DFT results

Task: estimate the LDA result for a neutral Ga vacancy in Y2ScGaN [P4/mmm] (30-atom cell).
Answer: density of states within about 0.4 eV of the Fermi energy 0.702 states/eV per atom

Task: estimate the HSE06 result for a Bi substitutional on Ta (next to 3 Se and 3 Te) in TaWSe3Te [P3m1] (1 in 8) (remark: doubtful: the cells may differ in a second way, such as a distortion that only some of them made, so their differences needn't come from the stated change).
Answer: density of states within about 0.4 eV of the Fermi energy 0.243 states/eV per atom